Simulation summary

Crystal; Symmetry; System; Theory; Binding energy of the lowest singlet exciton by the Bethe-Salpeter equation [eV]; Height of the first bright exciton above the lowest singlet [meV]; Total oscillator strength of the first bright exciton [per nm³]; Best-polarised oscillator strength of the first bright exciton [per nm³]; Height of the lowest singlet exciton above the lowest triplet [meV]
Rb₂AgBiI₆; P-3; gap: HSE06; the Bethe-Salpeter equation (on r2SCAN's bands); 0.545; 0.000; 0.51; 0.8; 123.5